compound & space group & case & functional & remark & energy of formation [eV] \\
\hline
Ti5Ta2Pd & Fmm2, No. 42 & neutral O interstitial defect, 32-atom cell, from the pure elements & LDA & doubtful: it includes the strain energy of another functional's geometry & -6.30 \\
Ge2SbS3 & P-1, No. 2 & neutral S vacancy (next to 1 Ge and 2 Sb), 36-atom cell, from the pure elements & LDA & doubtful: it includes the strain energy of another functional's geometry & 1.56 \\
TiAg2Al9 & P4/mmm & neutral Al vacancy (site 2 of 4), 48-atom cell, from the pure elements & r2SCAN+D3(BJ) & - & 0.42 \\
Mg3Y3PtCuZn & P3, No. 143 & neutral antisite Y on the Mg sublattice, 27-atom cell, from the pure elements & PET-OMat-S (machine-learned potential) & - & 0.45 \\
Mg3PdCu & Cmcm, No. 63 & neutral antisite Cu on the Mg sublattice (site 2 of 3), 30-atom cell, from the pure elements & SevenNet-l3i5 (machine-learned potential) & - & 0.58 \\
Zr2Ti5NiSi8 & Pm & neutral Si vacancy (site 3 of 8), 32-atom cell, from the pure elements & GAM & doubtful: it includes the strain energy of another functional's geometry & 3.23 \\
ordered W0.4Mo0.6SSe & Cm, No. 8 & neutral antisite Se on the Mo sublattice (next to 1 S and 5 Se), 30-atom cell, from the pure elements & PET-OMat-S+D3(BJ) (machine-learned potential) & - & 4.83 \\
K2Li2PbO4 & C2/m, No. 12 & neutral K vacancy, 27-atom cell, from the pure elements & AM05 & doubtful: it includes the strain energy of another functional's geometry & 3.60 \\
Ce2NiGa10 & I4/mmm, No. 139 & neutral Ga interstitial, 26-atom cell, from the pure elements & PET-OMat-S (machine-learned potential) & - & 1.89 \\
In6AlP5Sb2 & R3m, No. 160 & neutral Sb vacancy (next to 1 Al and 3 In), 42-atom cell, from the pure elements & r2SCAN+D3(BJ) & doubtful & 1.72 \\
Mg2IrAl3 & R-3m & neutral H interstitial, 24-atom cell, from the pure elements & PBEsol & - & 0.34 \\
Ni4CuIn & F-43m, No. 216 & neutral O interstitial defect, 24-atom cell, from the pure elements & r²SCAN & not the ground state; doubtful & -0.54 \\
Cd5Hg2S6Se & Imm2 & neutral S-on-Hg antisite (next to 4 S), 28-atom cell, from the pure elements & HSE06 & doubtful: it includes the strain energy of another functional's geometry & 2.03 \\
SrPtGa6 & P4/mmm, No. 123 & neutral Pt vacancy, 32-atom cell, from the pure elements & HSE06 & doubtful: it includes the strain energy of another functional's geometry & 3.11 \\
ordered W0.25Mo0.75Se1.25Te0.75 & Pm, No. 6 & neutral antisite Se on the Te sublattice (site 3 of 3), 24-atom cell, from the pure elements & HSE06 & doubtful: it includes the strain energy of another functional's geometry & -0.69 \\
La2Y3LuO9 & P3m1, No. 156 & neutral O vacancy (site 8 of 9), 45-atom cell, from the pure elements & SevenNet-l3i5+D3(BJ) (machine-learned potential) & - & 6.97 \\